Calculated properties

ZnCdSi2P3As in P1
functional: GGA-PBEsol
incompressibility: 83 GPa